DFT results

Calculations on the band of the Hf-O stretch of OH bonded to Hf (mixed with the motion of the slab's own bonds; the higher in wavenumber of 2 such; one mode per cell) at the reacting site after the step Hf-O-H* + SiH(NMe2)3 → Hf-O-SiH(NMe2)2* + HNMe2 (earlier: HfCl4 binds at O-H and loses Cl as HCl, then H2O replaces the grafted group's Cl with OH, releasing HCl (three times)) on (101) surface of α-cristobalite SiO2 with 4.9 Q³ silanols/nm² (cell area 1.6 nm²) with PBEsol (remark: not checked against measurements; the product may have lower forms; less sure, as it couples to atoms that were held; rough, from few k-points) yield an IIR per cell (in-plane, x + y) of 12 km/mol.

Calculations on the band of the umbrella of CH3 bonded to N (mixed with the antisymmetric deformation of CH3 bonded to Si; 2 modes per cell) at the reacting site after the step SiMe3(NMe2) → SiMe3* + NMe2* on bare Cu(100) (1.0 nm² cell) with rev-vdW-DF2 (remark: not checked against measurements; the product may have lower forms) yield an infrared intensity per cell for polarization perpendicular to the surface of 0.1 km/mol.

Calculations on the band of the bend of OH bonded to two Hf (the 2nd highest in wavenumber of 4 such; one mode per cell) at the reacting site after the step O-H* + SiCl4 → O-SiCl3* + HCl on hydroxylated monoclinic HfO2(-111), with 2.3 terminal OH and 2.3 bridging OH per nm² (1.3 nm² cell) with r2SCAN+rVV10 (remark: not checked against measurements; the product may have lower forms) yield an infrared intensity per cell for polarization perpendicular to the surface of 0.4 km/mol.

Calculations on the band of the rock of AsH2 bonded to Ge (mixed with the wag of AsH2 bonded to Ge; one mode per cell) at the reacting site after the step AsH3(g) → AsH2* + H* (at two bonded surface atoms (bare Ge and bare Ge)) on otherwise hydrogen-covered silicon (110) face (cell area 1.3 nm²) with r2SCAN+rVV10 (remark: not checked against measurements; the product may have lower forms) yield an infrared intensity per cell for polarization perpendicular to the surface of 0.6 km/mol.

Calculations on the band of the symmetric C-H stretch of CH3 bonded to Al (the higher in wavenumber of 2 such; one mode per cell) at the reacting site before the step AlMe2* → AlMe* + Me* (earlier: AlMe3 monomer dissociates at its bond to Me) on bare surface of amorphous InGaZnO4 (cell area 1.2 nm²) with r2SCAN+rVV10 (remark: not checked against measurements; one small patch, and a learned potential made the glass) yield an infrared intensity per cell for polarization perpendicular to the surface of 3.5 km/mol.

Calculations on the band of the Si-N stretch of NH bonded to Hf and Si (one mode per cell) at the reacting site after the step N-H* + Hf(MeCp)2Me(OMe) → N-Hf(MeCp)2(OMe)* + CH4 on β-Si3N4(0001) with 6.0 NH2 and 6.0 NH per nm² (1.5 nm² cell) with r2SCAN+rVV10 (remark: not checked against measurements; the product may have lower forms) yield an infrared intensity per cell for polarization perpendicular to the surface of 160 km/mol.

With r2SCAN+rVV10, we obtain for the band of the C-H stretch of CH3 bonded to C (the lower in wavenumber of 2 such; one mode per cell) at the reacting site before the step Et* → CH2=CH2* + H* (earlier: Et is adsorbed alone) on clean Mo(110) surface (cell area 1.1 nm²) (remark: not checked against measurements) an infrared intensity per cell for polarization perpendicular to the surface of 10 km/mol.

With PBEsol, we obtain for the band of the Zr-O stretch of O bonded to Hf and Zr (mixed with the symmetric Hf-O stretch of O bonded to Hf and Zr; the higher in wavenumber of 2 such; one mode per cell) at the reacting site after the step O-H* + O-HfCl3* → (O)2HfCl2* + HCl (earlier: HfCl4 binds at O-H and loses Cl as HCl) on OH-terminated monoclinic ZrO2(-111) (4.5 bridging OH nm⁻²) (cell area 1.3 nm²) (remark: not checked against measurements; the product may have lower forms) an infrared intensity per cell for polarization perpendicular to the surface of 140 km/mol.